Computed values

- transition state for O penetration into the Ru(0001) surface, O overlayer of areal density 10.5 nm⁻² (6 atoms per cell), most weakly held atom between its optimal sites on the surface and no more than 2.15 Å beneath it, remainder left adsorbed: rev-vdW-DF2 largest displacement of a host atom (in the cell, from all its O atoms together) 1.38 Å, strain energy of the host lattice (in the cell, from all its O atoms together) 3.61 eV
- Ti(N(CH3)2)2Cl2 adsorbed on Al-terminated Al3Ti(110) precovered with 2.9 N(CH3)2 per nm², slab cell with a surface area of 1.4 nm²: rev-vdW-DF2 (remark: this method missed its lab check on clean surfaces; the layer rearranges into a higher form than its reference, and a lower one may exist) adsorption energy (negative if bound) -0.65 eV, change in adsorption energy from the clean surface (positive if weaker) 1.52 eV
- Mo2C in Pbcn, Pt migration by the vacancy mechanism, on Mo's site, paired with a vacancy of Mo, axes a < c < b: RPBE on r2SCAN geometries (remark: the same calculation in r2SCAN missed its lab check) activation energy of diffusion at a fixed vacancy concentration 2.26 eV
- In-Ga-Zn oxide (amorphous, 3:2:1 metal atomic ratio), O atom (bonded to 1 In, 1 Ga and 1 Zn; 3.21 Å from the defect) at an O vacancy holding two H (charge +2; as one H on metal and a hydroxyl; the missing O was bonded to 2 In and 2 Ga; nearest metals Ga at 1.7 Å, In at 2.3 Å, In at 2.4 Å, Ga at 2.6 Å and In at 3.5 Å): LAK on r2SCAN geometries (remark: such values missed their lab check; a learned potential made the glass) quadrupole coupling C_Q of ¹⁷O 4.15 MHz
- amorphous Ga-Zn oxide (Ga:Zn = 1:1), O atom (bonded to 2 Ga and 1 Zn; 3.67 Å from the defect) at interstitial H (charge +1; as a hydroxyl; nearest metals Ga at 2.4 Å, Zn at 2.5 Å, Ga at 2.6 Å, Zn at 3.1 Å and Zn at 3.1 Å): r²SCAN (remark: not checked against measurements; a learned potential made the glass; includes a lasting rearrangement of the glass; without the cell's charged background, about 0.2 eV higher per unit of positive charge; with the core hole its sign may differ) initial-state O 1s binding-energy shift (relative to its element's mean in the defect-free film) 0.43 eV, initial-state O 1s binding-energy shift (relative to the same atom without the defect) 0.11 eV
- GeO2-covered Ge(001), Ge atom (bonded to 1 H at 1.51 Å, 1 O at 1.76 Å and 2 Ge at 2.43 to 2.45 Å; 0.9 Å into the Ge from the interface) in a stack: HSE06 ΔSCF (remark: atoms' shifts narrowly missed their lab check; one small model of the interface) core-level Ge 2p binding-energy shift (relative to the mean line inside the Ge) 0.37 eV
- amorphous InGaO_x (In/Ga = 2/1), In atom (bonded to 6 O; 3.66 Å from the defect) at an O vacancy holding one H (charge +1; as H on metal; the missing O was bonded to 2 In and 1 Ga; nearest metals Ga at 1.9 Å, In at 2.1 Å, In at 2.7 Å, In at 3.3 Å and In at 3.5 Å): r²SCAN (remark: not checked against measurements; a learned potential made the glass; without the cell's charged background, about 0.2 eV higher per unit of positive charge; with the core hole its sign may differ) initial-state In 1s binding-energy shift (relative to its element's mean in the defect-free film) -0.04 eV, initial-state In 1s binding-energy shift (relative to the same atom without the defect) 0.06 eV
- Rh substituting for one Ir atom at a depth of 3.8 Å in Ir(100): BEEF-vdW on rescaled rev-vdW-DF2 geometries (remark: the same calculation in rev-vdW-DF2 missed its lab check on pure metals; the real surface reconstructs, unlike this one) substitution energy (Rh taken from solid Rh, Ir returned to solid Ir) -0.08 eV
- BN in F-43m, vacancy of B, net spin 3 μB at charge 0 and 2 μB at charge -1: DD-r2SCAN transition level above valence band (0/-1) 2.65 eV, transition level below conduction band (0/-1) 4.02 eV
- amorphous GaZnO_x (Ga/Zn = 2/1), Ga atom (neighbours O at 1.82, 1.83 and 1.94 Å; H at 1.60 Å; nearest metal Zn at 2.79 Å; 1.6 Å from the defect) at an O vacancy holding two H (charge 0; as two H on metals; the missing O was bonded to 2 Ga and 2 Zn; nearest metals Ga at 2.2 Å, Ga at 2.4 Å, Zn at 2.5 Å, Zn at 2.6 Å and Ga at 3.6 Å): r²SCAN (remark: such values missed their lab check; a learned potential made the glass) quadrupole coupling C_Q of ⁷¹Ga 26.2 MHz, field-gradient asymmetry η 0.44
- reaction Mo((CH3)3CN)2Cl2* → Mo((CH3)3CN)2Cl* + Cl* on Mo(110) precovered with 6.8 Cl per nm², slab cell with a surface area of 1.75 nm²: harmonic transition-state theory on rev-vdW-DF2 (remark: this method missed its lab check on clean surfaces' barriers; a ligand has nearly left the adsorbed molecule; an earlier saddle may be higher; may be too fast, as any rise to the separated fragments isn't counted) log10 of the forward rate constant in s⁻¹ (200 °C) 9.5, log10 of the forward rate constant in s⁻¹ (300 °C) 10.1, log10 of the forward rate constant in s⁻¹ (400 °C) 10.5
- α-Al2O3 in R-3c, Mg on Al's site next to N on O's site, charge 0, spin 1, about C1 symmetry, nucleus: O with 3 Al at 1.83 to 1.94 Å and 1 Mg at 2.07 Å, 2.7 Å from the atom with the most spin: DD-PBE0 on HSE06 geometries (remark: the sign means little, as η is near 1) quadrupole coupling eQVzz/h of ¹⁷O 2.49 MHz
- the reaction Ti(N(CH3)2)3(Cp)* → Ti(cyclo[CCHCHCHCH])(N(CH3)2)3* + H* on Si-terminated C54-TiSi2(111) precovered with 4.4 I per nm², 1.82 nm² cell: rev-vdW-DF2 (remark: this method missed its lab check on clean surfaces' barriers; the layer rearranges into a higher form than its reference, and a lower one may exist) activation barrier from the adsorbed reactant 1.06 eV, energy of the transition state relative to the gas-phase reactant 0.48 eV
- (0001) face of beta-Si3N4 carrying 6.0 NH2 and 6.0 NH groups per square nanometer, etch step (*N)2(*NH)TiF + HF(g) + H2O(g) → (*N)2TiF2···*NH2 + H2O(g) (HF adding across the Ti-N back bond (to *NH), with H2O as the proton's relay; Ti in place of the reacting Si atom), A_cell = 1.50 nm²: HSE06-D3(BJ)//r2SCAN+rVV10 with a ωB97M-V cluster correction (remark: not checked against measurements) co-adsorption energy of both molecules before reaction (negative if bound) -1.39 eV
- the aqueous cleavage of the Ge-H bond of Ge(GeH3)(SiH3)2-H (a cluster model of SiGe) by HF2⁻, 3 further explicit waters, etchant at 1 mol/L, direct path with no adduct: LC-ωPBE-D3(BJ)/SMD//B3LYP-D4 (remark: this method missed its lab check; ωB97M-V's barriers for Ge and SiGe are far above those from measured etch rates) Gibbs energy barrier at 25 °C (largest rise from the reactants or any minimum reached first) 145.7 kJ/mol, log10 of the Eyring rate per bond in s⁻¹ (25 °C, 1 mol/L of etchant) -12.7
- amorphous InZnO_x (In/Zn = 1/5), O atom (bonded to 4 Zn; 3.36 Å from the defect) at an O vacancy holding two H (charge 0; as two H on metals; the missing O was bonded to 2 In and 2 Zn; nearest metals Zn at 2.1 Å, Zn at 2.1 Å, In at 2.2 Å, In at 2.8 Å and Zn at 3.2 Å): HSE06 on r2SCAN geometries (remark: such values missed their lab check; a learned potential made the glass) quadrupole coupling C_Q of ¹⁷O -2.85 MHz
- second transition state in the aqueous cleavage of the Si-O bond of Si(OSi(OH)3)F2-OSi(OH)3 (a cluster model of SiO2) by HF2⁻, 3 further explicit waters, etchant at 1 mol/L, associative path; at this point: Si-F forms and H transfer: B3LYP-D4/C-PCM Si-O distance (bond to the leaving group) 1.685 Å, magnitude of the imaginary frequency 130 cm-1, Si-F distance (forming bond) 2.182 Å, angle between the forming bond and the bond to the leaving group 177 degrees
- a-SiOCN containing 11 at.% H (Si40O40N18C10H14 cell), reaction Si-N + HBr → Si-Br + H-N of one molecule with one Si-N bond, site picked for a low transition state and a low product: 1.75 Å bond, attacked Si coordinated by 2 O and 2 N, leaving N coordinated by 3 Si at 125°, 126° to the bond: PBE0-D3(BJ) on r2SCAN+rVV10 geometries (remark: barely checked against measurements; the glass is a bond-switching model; probably about 0.2 eV too low, to judge by coupled cluster on molecules; the highest of 2 saddles) transition-state energy (relative to the free gas and the empty glass) 0.21 eV, activation barrier (from the molecule's lowest state beside the bond) 0.84 eV
- amorphous InGaO_x (In/Ga = 1/5), O atom (neighbours Ga at 1.84 Å (which has 5 O), Ga at 1.87 Å (4 O), Ga at 1.97 Å (6 O)), defect-free, melt-quenched sample 8, broadened by 1 eV, energy scale aligned to the experimental peak of ZnO: LAK with a full core hole on r2SCAN geometries (remark: not checked against measurements; a learned potential made the glass) peak cross-section of the O K-edge absorption (1st of 2 peaks) 1.63 Mb, peak cross-section of the O K-edge absorption (2nd of 2 peaks) 0.94 Mb
- amorphous HfSiO4, reaction Si-O + CH3OH → Si-OCH3 + H-O of one molecule with one Si-O bond, at one 1.62 Å bond picked for a low transition state, with the attacked Si bonded to 4 O, and the leaving O to 1 Si and 2 Hf at angles of 93° and 171° to the bond: r2SCAN+rVV10 (remark: a learned potential made the glass; other bonds change too; the highest of 2 saddles; the attacked bond doesn't fully break; a higher saddle may lie on the way) zero-point correction to the transition-state energy (relative to the free gas and the empty glass) 0.01 eV
- bare Rh(111), ordered monolayer of the amine C10H6F17N (R-NH2 → RNH2*, R = 1H,1H,2H,2H-perfluorodecyl), 3.22 molecules per nm², 2 per cell: r2SCAN+rVV10 on rev-vdW-DF2 geometries (remark: not checked against measurements) reaction energy per molecule (from the uncoated surface and the gas, negative if favourable) -2.17 eV, work function of the uncoated surface 5.24 eV
- amorphous In-Ga-Zn oxide (In:Ga:Zn = 5:1:6), In atom (bonded to 6 O; 2.72 Å from the defect) at interstitial H (charge -1; as a hydroxyl; nearest metals Zn at 2.4 Å, Zn at 2.4 Å, Zn at 2.4 Å, Ga at 2.6 Å and In at 2.7 Å): LAK on r2SCAN geometries (remark: such values missed their lab check, which had only other elements; a learned potential made the glass; it may ionize in a larger cell; metals trap two of the electrons, and in HSE06 such forms are almost never as stable as charge +1; includes a lasting rearrangement of the glass; the sign means little, as η is near 1) quadrupole coupling C_Q of ¹¹⁵In -165 MHz
- monoclinic hafnia, Mg-Ta pair (Mg_Hf–Ta_Hf), defect charge -2, electron spin 1/2, point symmetry ~C1: PBEsol on HSE06 geometries net spin on all the Hf atoms 0.17 electrons, net spin on all the Mg atoms 0.00 electrons, net spin on all the O atoms 0.29 electrons, net spin on all the Ta atoms 0.53 electrons
- an adlayer of CH3C on Al/Cu-terminated θ-CuAl2(101), 1.41 nm² cell: rev-vdW-DF2 (remark: the surface itself rearranges) work function (8.5 per nm²) 3.97 eV, mean Bader charge per adsorbate (8.5 per nm²) -1.75 e, work function (9.9 per nm²) 3.72 eV, mean Bader charge per adsorbate (9.9 per nm²) -1.77 e
- baddeleyite (zirconium dioxide), Ga-F pair (Ga_Zr–F_i), most stable configuration of each charge state: HSE (remark: not checked against measurements) change in formation energy at a hydrostatic volume change of -1.5% (charge 0) 69 meV, change in formation energy at a hydrostatic volume change of +1.5% (charge 0) -43 meV, change in formation energy at -2% biaxial strain in the (001) plane (charge 0) -295 meV, change in formation energy at +2% biaxial strain in the (001) plane (charge 0) 233 meV, change in formation energy at -1% strain under uniaxial stress along [100] (charge 0) 12 meV, change in formation energy at +1% strain under uniaxial stress along [100] (charge 0) 0 meV
- ScAl7N8 in Cm, Cd-on-Sc substitution (Cd_Sc), alloy with ordered site occupancies: r²SCAN (remark: this charge state isn't settled) distance from the Cd atom to its nearest neighbour, N (charge +1) 2.08 Å, displacement of the Cd atom from the lattice site (charge +1) 0.09 Å
- (101) surface of α-cristobalite SiO2 with a single-silanol density of 4.9 nm⁻², etch step (*NH)Si(CH3)3 + HF(g) → *NH2 + SiF(CH3)3(g) (HF breaking the last Si-N back bond), A_cell = 1.63 nm²: HSE06-D3(BJ)//r2SCAN+rVV10 (remark: r2SCAN+rVV10 missed its lab check on barriers; a higher saddle may lie on the way; the saddle covers only a later part of the step; the saddle covers only part of the step) reverse barrier (from the adsorbed products) 0.98 eV
- In dangling bond (back-bonded to two As and one O) near the HfO2/In-terminated InAs(001) interface, 0.3 Å into the InAs from interface 1, the upper cation-terminated (001) face of InAs against HfO2, total charge 0, reaction: In• + HCl → In-Cl + H: HISS (remark: one path at one site in one model; the released atom ends up bonded, not free; an end point may not be fully relaxed; not checked against measurements) forward barrier 0.11 eV
- reaction CH2NC* → CH2* + CN* on Al/Cu-terminated η2-CuAl(001) (axes b < c < a): harmonic transition-state theory on r2SCAN+rVV10//rev-vdW-DF2 (remark: the same calculation in rev-vdW-DF2 missed its lab check on barriers) log10 of the forward rate constant in s⁻¹ (200 °C) 2.6, log10 of the forward rate constant in s⁻¹ (300 °C) 4.7, log10 of the forward rate constant in s⁻¹ (400 °C) 6.2, log10 of the backward rate constant in s⁻¹ (300 °C, per site at unit coverages) -1.9
- InGaAs2, recoiling In atom, CuAu-ordered zinc blende structure, bonded to 4 As, 144-atom cell at 0 K, kicked along [1 0.68 -0.52], 62° from pointing at a bonded neighbour, on a line that passes 1.3 Å from the As atom 4.7 Å ahead, one trajectory after a recoil of 10.9 eV: r2SCAN molecular dynamics number of vacant As sites left 0.00, number of vacant Ga sites left 0.00, number of vacant In sites left 1, number of atoms left out of place (interstitial, shifted or on another element's site) 1, number of atoms that took a like atom's site 0.00, final distance of the struck atom from its site 5.0 Å
- gaseous TiF, name: titanium monofluoride: G0W0@ωB97X-D3(BJ)//ωB97X-D3(BJ) (remark: not checked against measurements) binding energy of occupied level 1 (counted from the highest, with levels of like energy grouped) 7.0 eV, binding energy of occupied level 2 (counted from the highest, with levels of like energy grouped) 7.8 eV, binding energy of occupied level 3 (counted from the highest, with levels of like energy grouped) 13.6 eV, binding energy of occupied level 4 (counted from the highest, with levels of like energy grouped) 14.1 eV, binding energy of occupied level 5 (counted from the highest, with levels of like energy grouped) 34.2 eV
- In-Ga-Zn oxide (amorphous, 10:1:1 metal atomic ratio), Ga atom (neighbours O at 1.80, 1.83 and 1.86 Å; H at 1.59 Å; nearest metal Ga at 3.03 Å; 1.59 Å from the defect) at an O vacancy holding two H (charge 0; as two H on metals; the missing O was bonded to 2 Ga and 1 Zn; nearest metals Ga at 1.6 Å, Ga at 2.1 Å, Zn at 2.1 Å, Ga at 3.2 Å and In at 3.5 Å): r²SCAN (remark: not checked against measurements; a learned potential made the glass; includes a lasting rearrangement of the glass; with the core hole its sign may differ) initial-state Ga 1s binding-energy shift (relative to its element's mean in the defect-free film) -0.04 eV, initial-state Ga 1s binding-energy shift (relative to the same atom without the defect) 0.04 eV